## clean (111) surface of platinum, H2 adsorbed on a full inhibitor layer of butanethiol (bound by BuSH → C4H9S* + ½ H2; 5.4 per nm²), 1.67 nm² cell, gas at 10 Pa
transition-state theory on rev-vdW-DF2//r²SCAN+rVV10 results
remark: r2SCAN+rVV10 missed its lab check on layers' densities and losses; the reference surface relaxed to a lower form
log10 of the fractional coverage of physisorbed or chemisorbed intact molecules in equilibrium with the gas at 250 °C, not counting reactions: -6.1

## clean (110) surface of tantalum, inhibitor layer of aniline (bound by aniline → C6H6N* + ½ H2), 1.23 nm² cell, 0.8 molecules per nm²
r²SCAN+rVV10 results
average length of the N–Ta bonds anchoring the molecules to the surface: 2.20 Å
average length of the C–Ta bonds anchoring the molecules to the surface: 2.42 Å
mean q_B of the largest adsorbed fragment of each molecule: -2.19 e
change in the surface-normal dipole moment per cell compared with the uninhibited surface, positive if its positive end is on the vacuum side: 0.60 e Å

## bare Ru(10-10), reaction MoCl5 → MoCl4* + Cl*, 0.92 nm² cell, gas at 10 Pa
transition-state theory on r²SCAN+rVV10 results
remark: this method missed its lab check on sticking probabilities; r2SCAN+rVV10's magnetism here may be an artefact
Arrhenius activation energy referenced to the adsorbed state at 250 °C: 0.22 eV
log10 of the pre-exponential factor for the reaction from the adsorbed state in s⁻¹ at 250 °C: 12.9
base-10 logarithm of the unimolecular rate constant from the adsorbed state in s⁻¹ at 250 °C: 10.8
log10 of the back-reaction rate constant in s⁻¹ at 250 °C: 3.2
log10 of the reactive sticking coefficient at 250 °C: 0.0

## amorphous HfO2 with a surface F density of 6.7 nm⁻², reaction [C4H9S]* + MoO2Cl2 → Cl* + [C4H9S]MoO2Cl at a full inhibitor layer of butanethiol (bound by BuSH + F* → C4H9S* + HF; 4.2 per nm²), less one molecule per cell,, 1.19 nm² cell, gas at 10 Pa
transition-state theory on ωB97M-V//r²SCAN+rVV10 results
remark: not checked against measurements; from a constrained structure, not a true saddle; one patch of a glass that a learned potential made; other bonds change too; the slab has a lower form; the true top may be higher; with estimated vibrations
log10 of the net rate per site in s⁻¹ at 250 °C, for this reaction in the absence of competing ones: 1.1
log10 of the net rate per site in s⁻¹ at 400 °C, for this reaction in the absence of competing ones: 0.8
log10 of the net rate per site in s⁻¹ at 550 °C, for this reaction in the absence of competing ones: 0.5

## bare Cu(110), HfCl4 adsorbed on a full inhibitor layer of butanethiol (bound by BuSH → C4H9S* + ½ H2; 5.6 per nm²), less one molecule per cell,, 1.08 nm² cell
transition-state theory on r²SCAN+rVV10 results
remark: not checked against measurements; with estimated vibrations
activation energy for molecular desorption from the Arrhenius equation at 250 °C: 0.37 eV
log10 of the prefactor of molecular desorption in s⁻¹ at 250 °C: 16.5
150 °C rate constant for desorption as the intact molecule, as log10(k/s⁻¹): 12.0
250 °C rate constant for desorption as the intact molecule, as log10(k/s⁻¹): 12.9

## amorphous Si3N4 with 4.3 NH2 and 4.3 NH per nm², carrying the product of N-H* + Ru(dmpd)2 → N-Ru(dmpd)* + Hdmpd, reaction Ru(dmpd)* + H2 → RuH* + Hdmpd, 1.16 nm² cell
optB88-vdW//r²SCAN+rVV10 results
remark: not checked against measurements; a spin crossing wasn't calculated; its edge-sharing tetrahedra may be unusually reactive; one patch of a glass that a learned potential made; the precursor's own reaction is doubtful; the saddle covers only part of the step; the slab has a lower form
barrier height measured from the adsorbed state: 0.60 eV
apparent activation energy relative to the separated reactants: 0.53 eV

## TiN (100), bare, Si2Cl6 adsorbed on a full inhibitor layer of aniline (bound by aniline → C6H6N* + ½ H2; 4.5 per nm²), 1.78 nm² cell
r²SCAN+rVV10 results
remark: its electronic state is in doubt
shortest chlorine–hydrogen distance, from the molecule to an inhibitor: 2.83 Å
height of the precursor Si atom above the topmost heavy atom of the undisturbed layer: 3.8 Å
net molecular charge in the adsorbed state (Bader partitioning): 0.00 e

## clean C54-TiSi2(001), H2 adsorbed on a full inhibitor layer of acetic acid (bound by AcOH → C2H3O2* + H*; 3.2 per nm²), 1.57 nm² cell, gas at 10 Pa
transition-state theory on r²SCAN+rVV10 results
remark: this method missed its lab check on layers' densities and losses; the slab has a lower form
log10 of the fractional coverage of physisorbed or chemisorbed intact molecules in equilibrium with the gas at 250 °C, not counting reactions: -7.7

## bare W(110), tricarbonyl(cycloheptatriene)molybdenum adsorbed on a full inhibitor layer of pyridine (bound by pyridine → C5H4N* + ½ H2; 4.7 per nm²), 1.48 nm² cell
transition-state theory on r²SCAN+rVV10 results
remark: not checked against measurements; with estimated vibrations
activation energy for molecular desorption from the Arrhenius equation at 250 °C: 0.51 eV
log10 of the prefactor of molecular desorption in s⁻¹ at 250 °C: 17.9
150 °C rate constant for desorption as the intact molecule, as log10(k/s⁻¹): 11.8
250 °C rate constant for desorption as the intact molecule, as log10(k/s⁻¹): 13.0

## Si(100) (2×1) reconstructed surface with every dimer atom capped by one H, reaction C4H10O3P* + H2 → BuPO3H2 + H* at a full inhibitor layer of butylphosphonic acid (bound by BuPO3H2 + H* → PC4H10O3* + H2; 5.1 per nm²), 1.18 nm² cell
rev-vdW-DF2//r²SCAN+rVV10 results
remark: r2SCAN+rVV10 missed its lab check on layers' densities and losses; from a constrained structure, not a true saddle
barrier height measured from the adsorbed state: 2.63 eV
apparent activation energy relative to the separated reactants: 2.57 eV

## La2O3(0001) (hexagonal, hydroxylated, 10.0 OH/nm²), reaction Ru(tmm)(CO)3 → Ru(tmm)(CO)2* + CO (Ru(tmm)(CO)3 = tricarbonyl(trimethylenemethane)ruthenium) at a full inhibitor layer of aniline (bound by aniline + OH* → C6H6N* + H2O; 3.3 per nm²), 1.20 nm² cell, gas at 10 Pa
transition-state theory on r²SCAN+rVV10 results
remark: not checked against measurements; from a constrained structure, not a true saddle; the slab has a lower form; the surface has many forms, and lower ones may exist; with estimated vibrations
log10 of the pre-exponential factor for the reaction from the adsorbed state in s⁻¹ at 250 °C: 12.3
base-10 logarithm of the unimolecular rate constant from the adsorbed state in s⁻¹ at 250 °C: -24.3

## amorphous Al2O3 with 7.2 OH per nm², reaction [C7H5O2]* + MoCl5 → Cl* + [C7H5O2]MoCl4* at a full inhibitor layer of benzoic acid (bound by PhCOOH + OH* → C7H5O2* + H2O; 4.5 per nm²), less one molecule per cell,, 1.11 nm² cell, gas at 10 Pa
transition-state theory on r²SCAN+rVV10 results
remark: not checked against measurements; from a constrained structure, not a true saddle; one patch of a glass that a learned potential made; the slab has a lower form; with estimated vibrations
log10 of the pre-exponential factor for the reaction from the adsorbed state in s⁻¹ at 400 °C: 11.3
base-10 logarithm of the unimolecular rate constant from the adsorbed state in s⁻¹ at 400 °C: -4.1

## amorphous SiO2 surface with an OH density of 4.1 nm⁻², reaction O-H* + RuCpEt(CO)2 → O-Ru(C5H5)(CO)2* + C2H6 (RuCpEt(CO)2 = dicarbonyl(cyclopentadienyl)(ethyl)ruthenium) at a full inhibitor layer of bis(dimethylamino)dimethylsilane (bound by SiMe2(NMe2)2 + H* → SiC4H12N* + C2H7N; 2.1 per nm²), 1.45 nm² cell, gas at 10 Pa
transition-state theory on rev-vdW-DF2//r²SCAN+rVV10 results
remark: not checked against measurements; a structure isn't fully relaxed; from a constrained structure, not a true saddle; one patch of a glass that a learned potential made; the slab has a lower form; with estimated vibrations
base-10 logarithm of the unimolecular rate constant from the adsorbed state in s⁻¹ at 250 °C: -22.3

## clean (111) surface of rhodium, reaction MoO2Cl2 → MoO2Cl* + Cl* at a full inhibitor layer of butanethiol (bound by BuSH → C4H9S* + ½ H2; 7.0 per nm²), 0.99 nm² cell, gas at 10 Pa
transition-state theory on optB88-vdW//r²SCAN+rVV10 results
remark: not checked against measurements; an inhibitor lifts off the surface, over an unknown barrier; an unconfirmed saddle; includes a rearrangement of the surface; its electronic state is in doubt; r2SCAN+rVV10's magnetism here may be an artefact; the inhibitors move aside, over an unknown barrier; with estimated vibrations
Arrhenius activation energy referenced to the adsorbed state at 400 °C: 1.45 eV
base-10 logarithm of the unimolecular rate constant from the adsorbed state in s⁻¹ at 400 °C: 1.8
log10 of the forward turnover frequency in s⁻¹ at 400 °C, neglecting the reverse reaction: -7.3

## amorphous TiO2 surface with an OH density of 4.1 nm⁻², reaction Ru(cymene)(chd) → Ru(cymene)* + chd (Ru(cymene)(chd) = (1,3-cyclohexadiene)(p-cymene)ruthenium), 1.46 nm² cell, gas at 10 Pa
transition-state theory on optB88-vdW//r²SCAN+rVV10 results
remark: not checked against measurements; one patch of a glass that a learned potential made
E_a for desorption of the gaseous product (Arrhenius, 250 °C): 0.87 eV
log10 k in s⁻¹ for the product desorption step at 250 °C: 8.3

## pristine cubic TaN(100), distorted, reaction HfCl4 → HfCl3* + Cl* at a full inhibitor layer of 3-hexyne (bound by hexyne → C6H9* + ½ H2; 3.2 per nm²), 1.54 nm² cell, gas at 10 Pa
transition-state theory on r²SCAN+rVV10 results
remark: not checked against measurements; from a constrained structure, not a true saddle; the ideal slab's distortion is peculiar to this cell; the inhibitors move aside, over an unknown barrier; the product can fall back, so it assumes a further step that takes 1 s; with estimated vibrations
log10 of the net rate per site in s⁻¹ at 150 °C, for this reaction in the absence of competing ones: -18.7
log10 of the net rate per site in s⁻¹ at 250 °C, for this reaction in the absence of competing ones: -17.9
log10 of the net rate per site in s⁻¹ at 350 °C, for this reaction in the absence of competing ones: -17.3

## clean (0001) surface of cobalt, reaction Co(CO)3(NO) → Co(CO)3* + NO*, 0.84 nm² cell, gas at 10 Pa
transition-state theory on r²SCAN+rVV10 results
remark: this method missed its lab check on sticking probabilities; with estimated vibrations
log10 of the pre-exponential factor for the reaction from the adsorbed state in s⁻¹ at 250 °C: 12.9
base-10 logarithm of the unimolecular rate constant from the adsorbed state in s⁻¹ at 250 °C: 9.5

## Mo(110)-(2×1)-O (0.5 ML, threefold hollow sites), reaction O-[C3H9Si]* + Hf(NMe2)4 → O-Hf(NMe2)3* + [C3H9Si]NMe2 (Hf(NMe2)4 = tetrakis(dimethylamido)hafnium) at a full inhibitor layer of (dimethylamino)trimethylsilane (bound by SiMe3(NMe2) → SiC3H9* + C2H6N*; 1.1 per nm²), 1.82 nm² cell
rev-vdW-DF2//r²SCAN+rVV10 results
remark: not checked against measurements; other bonds change too
reaction energy to the adsorbed products, relative to the separated reactants: -0.65 eV
energy of the separated products relative to the separated reactants: -1.01 eV